DFT results

compound  system  method  remark  initial-state Ga 1s binding-energy shift (relative to its element's mean in the defect-free film) [eV]  initial-state Ga 1s binding-energy shift (relative to the same atom without the defect) [eV]
am-Ga₂O₃  Ga atom (bonded to 5 O; 3.53 Å from the defect) at interstitial H (charge -1; as H on metal; nearest metals Ga at 1.7 Å, Ga at 1.9 Å, Ga at 2.8 Å, Ga at 3.2 Å and Ga at 3.3 Å)  r²SCAN  not checked against measurements; a learned potential made the glass; usually not the lowest form at this charge; without the cell's charged background, about 0.2 eV higher per unit of positive charge; with the core hole its sign may differ  -0.03  -0.11
amorphous In-Ga-Zn oxide (In:Ga:Zn = 1:4:1)  Ga atom (bonded to 4 O; 3.84 Å from the defect) at interstitial H (charge +1; as a hydroxyl; nearest metals Zn at 2.4 Å, In at 2.7 Å, In at 2.8 Å, Zn at 2.9 Å and Ga at 3.2 Å)  r²SCAN  not checked against measurements; a learned potential made the glass; without the cell's charged background, about 0.2 eV higher per unit of positive charge; with the core hole its sign may differ  -0.27  0.18
amorphous In-Ga oxide (In:Ga = 1:2)  Ga atom (neighbours O at 1.82, 1.88, 1.91 and 1.92 Å; nearest metal Ga at 2.99 Å; 2.25 Å from the defect) at an O vacancy (charge +2; the missing O was bonded to 3 Ga; nearest metals Ga at 2.0 Å, Ga at 2.1 Å, Ga at 2.2 Å, In at 3.2 Å and Ga at 3.7 Å)  r²SCAN  not checked against measurements; a learned potential made the glass; includes a lasting rearrangement of the glass; without the cell's charged background, about 0.2 eV higher per unit of positive charge; with the core hole its sign may differ  0.90  0.81
amorphous Ga-Zn oxide (Ga:Zn = 5:1)  Ga atom (bonded to 4 O; 3.74 Å from the defect) at an O vacancy holding one H (charge +1; as H on metal; the missing O was bonded to 3 Ga; nearest metals Ga at 1.9 Å, Ga at 2.0 Å, Ga at 2.3 Å, Ga at 3.4 Å and Ga at 3.4 Å)  r²SCAN  not checked against measurements; a learned potential made the glass; without the cell's charged background, about 0.2 eV higher per unit of positive charge; with the core hole its sign may differ  0.04  0.33
non-crystalline In-Ga oxide of metal composition In:Ga = 1:5  Ga atom (bonded to 4 O; 3.65 Å from the defect) at an O vacancy holding two H (charge +2; as one H on metal and a hydroxyl; the missing O was bonded to 3 Ga; nearest metals Ga at 1.9 Å, Ga at 2.2 Å, Ga at 2.3 Å, In at 3.5 Å and Ga at 3.7 Å)  r²SCAN  not checked against measurements; a learned potential made the glass; without the cell's charged background, about 0.2 eV higher per unit of positive charge; with the core hole its sign may differ  0.18  0.13
amorphous Ga-Zn oxide (Ga:Zn = 2:1)  Ga atom (bonded to 4 O; 3.34 Å from the defect) at an O vacancy holding one H (charge -1; as H on metal; the missing O was bonded to 2 Ga and 2 Zn; nearest metals Ga at 1.8 Å, Zn at 2.1 Å, Zn at 2.1 Å, Ga at 2.4 Å and Ga at 3.3 Å)  r²SCAN  not checked against measurements; a learned potential made the glass; metals trap two of the electrons; includes a lasting rearrangement of the glass; without the cell's charged background, about 0.2 eV higher per unit of positive charge; with the core hole its sign may differ  -0.25  -0.20
amorphous In-Ga-Zn oxide (In:Ga:Zn = 2:3:1)  Ga atom (bonded to 4 O; to 5 O without the defect; 3.02 Å from the defect) at an O vacancy (charge +2; the missing O was bonded to 2 Ga and 1 Zn; nearest metals Zn at 2.2 Å, In at 2.5 Å, Ga at 2.7 Å, Ga at 3.0 Å and Zn at 3.2 Å)  r²SCAN  not checked against measurements; a learned potential made the glass; without the cell's charged background, about 0.2 eV higher per unit of positive charge; with the core hole its sign may differ  0.26  0.04
am-InGaZnO₄  Ga atom (bonded to 4 O; 3.70 Å from the defect) at an O vacancy holding one H (charge -1; as H on metal; the missing O was bonded to 1 Ga and 3 Zn; nearest metals Zn at 1.6 Å, Zn at 1.8 Å, Ga at 1.9 Å, Zn at 2.0 Å and In at 3.4 Å)  r²SCAN  not checked against measurements; a learned potential made the glass; metals trap two of the electrons, and in HSE06 such forms are almost never as stable as charge +1; without the cell's charged background, about 0.2 eV higher per unit of positive charge; with the core hole its sign may differ  -0.28  -0.18
non-crystalline In-Ga oxide of metal composition In:Ga = 1:1  Ga atom (bonded to 4 O; 3.66 Å from the defect) at interstitial H (charge +1; as a hydroxyl; nearest metals Ga at 2.3 Å, Ga at 2.4 Å, Ga at 2.7 Å, Ga at 2.8 Å and In at 2.9 Å)  r²SCAN  not checked against measurements; a learned potential made the glass; without the cell's charged background, about 0.2 eV higher per unit of positive charge; with the core hole its sign may differ  0.12  0.03